Calculated properties

| Crystal | Space group | Method | Result |
|---|---|---|---|
| SnGe | P2₁/m | DFT (r2SCAN) | mass per unit volume 5.53 g cm⁻³; energy relative to the most stable decomposition products 50 meV/atom; atomization energy per atom 3.52 eV per atom; DOS(EF) 0.03 per eV per atom |
| CuZn₂O₃ | Cc | DFT (r2SCAN) | average volume per atom 11.4 Å3/atom |